First-principles data

At the r2SCAN+rVV10 level, the etch step PF3(g) → F (on 1 Zr) + PF2 (on 1 O and 2 Zr) (PF3 breaking its P-F bond) on pristine monoclinic ZrO<sub>2</sub>(-111) (simulation cell of 1.33 nm²) (remark: the saddle covers only a later part of the step; so low a frequency is only rough) shows a lower bound on the transition state's imaginary frequency of 84 cm-1.
At the RPBE on rescaled r2SCAN geometries level, an unsupported 0.44-nm-thick nanosheet with (11-20) faces, made of WC (space group P-6m2) (3 monolayers) (remark: not checked against measurements) shows an excess energy over the bulk crystal (0 K) of 1.076 eV/atom and an excess energy per nominal surface area (0 K) of 3.56 J/m².
According to optB88-vdW//rev-vdW-DF2, atomic oxygen adsorbed on iridium (111) with oxygen preadsorbed at 7.8 atoms/nm² (in-plane cell area 1.03 nm²) (remark: the same calculation in rev-vdW-DF2 missed its lab check on clean surfaces) has a formation energy (against H2O(g) and H2(g)) of 1.44 eV and a change in adsorption energy from the clean surface (positive if weaker) of 1.04 eV.
At the scalar-relativistic r2SCAN level, the Sc–Sn pair (neutral atoms, isolated) (lowest-energy state found, μ > 0 for Sn(δ+) polarity) shows a dipole moment (0.6 Å apart) of -3.75 D, a dipole moment (0.7 Å apart) of -2.44 D, a dipole moment (0.8 Å apart) of -1.76 D, a dipole moment (0.9 Å apart) of -3.86 D, a dipole moment (1 Å apart) of -4.70 D and a dipole moment (1.1 Å apart) of -5.25 D.